First-principles data

With r2SCAN, we obtain for CaPd2F8 (C2/m, monoclinic) a Ca-site V_zz of 3.00 ×10²¹ V/m², a calcium electric field gradient (EFG) asymmetry parameter of 0.18, an absolute value of the nuclear quadrupole coupling constant of calcium of 2.96 MHz and a highest NQR transition frequency for Ca of 0.632 MHz.